Simulation summary

V₂In [I4/mmm, no. 139] by r2SCAN+rVV10 → mean atomic volume 15.7 Å³/atom
Cu3InGa2Te6 [Cm] by HSE → mean atomic volume 28.7 Å³/atom
MgZr₂Rh [P4mm, no. 99], at p = 6 GPa by revTPSS → mean atomic volume 18.3 Å³/atom
BiMoN₃ [Cmcm, no. 63] by mBEEF → mean atomic volume 14.7 Å³/atom
SrCu₂Te₂ [P3̄m1, no. 164] by r²SCAN → mean atomic volume 25.6 Å³/atom
ZrAuGe₂ [P4/mmm, no. 123] by PET-MAD-S 1.6 (machine-learned potential) → mean atomic volume 17.8 Å³/atom
ScHf₃O₂S₂ [P3m1, no. 156] by optB86b-vdW → mean atomic volume 14.0 Å³/atom
HfNb2C2 [Immm] by PET-MAD-S 1.6 (machine-learned potential) → mean atomic volume 13.7 Å³/atom
SrBi₂O₄ [C2/m, no. 12], -2% axial strain in the [001] direction by HSE06+D3(BJ) → mean atomic volume 17.0 Å³/atom
Ba₃NF₃ [Pm3̄m, no. 221] by r²SCAN → mean atomic volume 23.9 Å³/atom
Pb₃Si₃Ge₂ [Pmm2, no. 25] by optB88-vdW → mean atomic volume 29.1 Å³/atom
Pd₅AuAg₂ [P2/m, no. 10] by HISS → mean atomic volume 15.9 Å³/atom